Calculated properties

formula	functional	remark	activation barrier relative to the adsorbed reactant [eV]
Ir(cyclo[CCH2CH2CHCHCH2CH2CH])(EtCp)* → Ir(EtCp)* + cyclo[CCH2CH2CHCHCH2CH2CH]* on Ir(100)	RPBE//rev-vdW-DF2	an adsorbate's ring lies on the surface, and has nearly left its metal; the saddle has no imaginary mode on a rigid slab; the barrier may be too low, as DFT didn't follow the whole path	0.92